Calculated properties

When a (1 1 0)-oriented Al3Ni3PtCo surface (space group P4mm) (4.0 Å thick) is calculated with PBEsol, the work function is 4.88 eV.

We ran r2SCAN on a (1 0 0)-oriented Ga5Co2Sr surface (space group Immm) (5.9 Å thick) and found that its work function is 3.91 eV.

When a (1 1 0)-oriented Zn5Cu4Rh surface (space group P4/mmm) (8.3 Å thick) is calculated with HSE06, the work function is 4.63 eV.

We ran r2SCAN on a (0 1 0)-oriented PdFeSb4 surface (space group P2_1/c) (12.7 Å thick) (remark: doubtful: the cells may differ in a second way, such as a distortion that only some of them made, so their differences needn't come from the stated change) and found that its work function is 4.34 eV.

We ran r2SCAN on a (0 0 1)-oriented In4CuAg2 surface (space group C2/m) (10.5 Å thick) and found that its work function is 4.01 eV.

We ran r2SCAN on the (100) surface of Ir3Cu4Al3 (space group P2/m) (11.3 Å film) and found that its work function is 4.59 eV.

When a (1 1 0)-oriented W4Ti surface (space group I4/m) (19.9 Å thick) is calculated with MS-PBEl, the work function is 3.99 eV.

We ran PBEsol on a (0 1 0)-oriented Cu2BaP4 surface (space group Fddd) (7.5 Å thick) and found that its work function is 3.60 eV.

We ran HSE06 on the (110) surface of Ca5Pd4Ag (space group P4/mmm) (9.9 Å film) and found that its work function is 2.94 eV.

We ran r2SCAN on a (001)-cut slab of RuLa5Te4 (roughly 10 angstroms thick, using the ordered phase's crystallographic axes, outermost ruthenium atoms replaced by iron) and found that its work function is 3.22 eV.

When a (10-10)-oriented Hf2As surface (space group P-62m) (12.5 Å thick) is calculated with PBEsol, the work function is 3.99 eV.

We ran HISS on the (101) surface of Pt2Ni3Al5 (space group P4/mmm) (11.6 Å film) and found that its work function is 4.35 eV.

When an atomically thin sheet of TiS2 (space group R3m) (5-layer) is calculated with rev-vdW-DF2 (remark: doubtful), the work function is 6.22 eV.

When the (100) surface of CoPt3Ni2 (space group C2/m) (6.5 Å film) is calculated with HSE06, the work function is 4.75 eV.

We ran r2SCAN on the (010) surface of Hf2TiN (space group Immm) (8.1 Å film) and found that its work function is 3.37 eV.

When a (111)-cut slab of In2La6N (roughly 12 angstroms thick, using the ordered phase's crystallographic axes, outermost indium atoms replaced by thallium) is calculated with HSE03 (remark: doubtful: this k-mesh is coarse for a metal), the work function is 3.10 eV.

We ran r2SCAN+SOC on a (11-20)-oriented InHf6N surface (space group R-3) (8.4 Å thick) and found that its work function is 3.67 eV.

We ran r2SCAN+SOC on a (0 1 0)-oriented YC surface (space group C2/m) (8.7 Å thick) and found that its work function is 3.20 eV.

When the (10-10) surface of CoO (space group P63mc) (11.7 Å film) is calculated with PBEsol (remark: not the ground state; doubtful), the work function is 5.54 eV. When CoO (Fm-3m) is measured, the work function is 4.6 eV (photoemission spectroscopy).

When a (1 0 0)-oriented Ag3MnS4 surface (space group I-42m) (5.6 Å thick) is calculated with PBEsol, the work function is 5.09 eV.

We ran mBEEF on a (1 0 0)-oriented AuV5 surface (space group Cmmm) (4.4 Å thick) and found that its work function is 4.54 eV.

When the (100) surface of In4GeS3 (space group I4/mmm) (8.4 Å film) is calculated with PBEsol, the work function is 4.20 eV.

We ran rVV10 on an atomically thin sheet of ordered SnS1.5Te0.5 (space group Pmc2_1) (2-layer) (remark: doubtful) and found that its work function is 5.80 eV.

When a (001)-cut slab of W5V2 (≈14-Å-thick layer, film plane {310} in the underlying cubic frame) is calculated with r2SCAN, the work function is 3.91 eV.